[DFT-r2SCAN] Zr6Cu7Zn16 in Fm-3m, (100) surface: surface energy = 1.7 J m-2
[r2SCAN+rVV10] C4H2O2SCl2 in C2/c, monoclinic: mass per unit volume = 1.91 g/cm3, energy relative to competing phases = 408 meV/atom, atomisation energy per atom = 4.45 eV per atom
[r2SCAN+U] CrKF6 in R-3, rhombohedral: mass per unit volume = 3.10 g/cm3, energy relative to competing phases = -43 meV/atom
[DFT-r2SCAN] Cr2B3 in Cmcm: formation energy from the elements = -0.4 eV per atom
[DFT-r2SCAN] LiBH4 in Ama2, orthorhombic: average H2 desorption energy for complete release = 0.88 eV per molecule, maximum mass loss as H2 = 18.51 %
[DFT-r2SCAN] GdAlF6 in Fm-3m (remark: the magnetic order is undecided): net magnetization = 0.9 μB per atom
[DFT-r2SCAN] Al2MgO4 spinel in Fd-3m, cubic: shear modulus of elasticity = 107 GPa, Young's modulus = 272 GPa [experimental value: shear modulus = 108.5 GPa (spinel, 298 K, isotropic average), Young's modulus = 238 GPa (spinel, ceramic, 298 K)]
[DFT-r2SCAN] Rh3Mg2Si (0 1 0) in Cmmm, orthorhombic: surface energy = 1.8 J m-2